DFT results

r2SCAN gives HgMoO4 (C2/c) a maximum distance from Mo to its first-shell neighbors of 1.936 Å.
r2SCAN+D3(BJ) predicts that orthorhombic ZrMoS₄ (Pmmn) (uniaxial strain ε = +2.4% along [100]) has a maximum distance from Mo to its first-shell neighbors of 2.438 Å and a ⟨ε_⊥⟩ of -0.741 %.